First-principles data

| formula | space group | system | theory | remark | result |
|---|---|---|---|---|---|
| trigonal ordered Sn<sub>0.25</sub>Si<sub>0.25</sub>Ge<sub>0.5</sub> | P3m1 | germanium-site bismuth (Bi<sub>Ge</sub>) (site 2 of 8), 1 in 24 | PBEsol | - | theoretical electronic gap between occupied and empty levels 0.000 eV |
| As2O3 | C2 | Ge substituting for As, 1 in 12 | HISS | - | theoretical electronic gap between occupied and empty levels 2.499 eV; net spin magnetic moment per cell 1 μB; maximum local spin moment 0.158 μB |
| chalcopyrite zinc germanium arsenide | - | zinc-site tantalum (Ta<sub>Zn</sub>), 1 in 8 | r2SCAN | doubtful: the moment doesn't fit the electron count, so bands are partly filled on this k-mesh | theoretical electronic gap between occupied and empty levels 0.000 eV |
| orthorhombic ordered Cd<sub>0.25</sub>Hg<sub>0.75</sub>S<sub>0.25</sub>Te<sub>0.75</sub> | Amm2 | tellurium-site antimony (Sb<sub>Te</sub>) (next to 4 Hg), 16.7% Sb | PBEsol | - | theoretical electronic gap between occupied and empty levels 0.000 eV |
| Mg4Zn4S5Te3 | P3m1 | Br substituting for S (site 3 of 5), 1 in 15 | HSE06 | - | theoretical electronic gap between occupied and empty levels 0.000 eV |
| monoclinic AlN<sub>6</sub>Sc<sub>4</sub>Y | Cm | nitrogen-site carbon (C<sub>N</sub>) (next to 1 Al, 3 Sc and 2 Y), 1 in 12 | LDA | - | theoretical electronic gap between occupied and empty levels 0.000 eV |
| trigonal S<sub>6</sub>Se<sub>2</sub>Sn<sub>3</sub>Ti | P-3m1 | neutral sulfur vacancy defect (Vac<sub>S</sub>) (site 3 of 3), 36-atom cell | HSE06+D3(BJ) | - | theoretical electronic gap between occupied and empty levels 0.274 eV; net spin magnetic moment per cell 2 μB; maximum local spin moment 0.608 μB |
| In3Ga5TeSe7 | P3m1 | Al substituting for Ga (site 3 of 5), 1 in 15 | r²SCANh | - | theoretical electronic gap between occupied and empty levels 0.558 eV |
| orthorhombic KAgCO<sub>3</sub> (potassium silver carbonate) | Pcca | neutral carbon vacancy defect (Vac<sub>C</sub>), 24-atom cell | PBEsol | - | theoretical electronic gap between occupied and empty levels 0.000 eV |
| triclinic ordered InP<sub>0.625</sub>Sb<sub>0.375</sub> | P1 | antimony-site selenium (Se<sub>Sb</sub>) (site 1 of 3), 1 in 6 | HSE06 | - | theoretical electronic gap between occupied and empty levels 0.000 eV |
| trigonal MgS<sub>3</sub>Sr<sub>2</sub> | P-3m1 | neutral magnesium vacancy defect (Vac<sub>Mg</sub>), 24-atom cell | DD-PBE0 | - | theoretical electronic gap between occupied and empty levels 0.000 eV; net spin magnetic moment per cell 1.987 μB; maximum local spin moment 0.192 μB |
| cubic zinc telluride | - | zinc-site tungsten (W<sub>Zn</sub>), 1 in 16 | PBEsol | - | theoretical electronic gap between occupied and empty levels 0.292 eV |